Formula & Symmetry & Theory & Energy of mixing from RbLiTe and RbLiSe in the P4/nmm structure [meV/atom] \\
\hline
Rb$_{4}$Li$_{4}$Te$_{3}$Se & I4mm, no. 107 & mBEEF & 7.972 \\